DFT results

compound; symmetry; case; method; result
Mg3ZnO4; C2/m; +1.5% biaxial strain in the (001) plane, other dimensions held; rigid-ion Morse (force field); "energy relative to the unstrained cell 5.166 meV/atom; mean in-plane stress, positive in tension 5.638 GPa"
Ge₄SSe₂Te; Pm, #6; +1.5% strain along [100], no Poisson relaxation; r²SCAN+rVV10; "energy relative to the unstrained cell 0.431 meV/atom; uniaxial stress, positive in tension 0.505 GPa"